Calculated properties

Calculations on the (110) surface of TiPdZn2 in P4/mmm (4.2 Å film) with PBEsol yield a density of states within about 0.2 eV of the Fermi level of 0.947 states/eV per atom.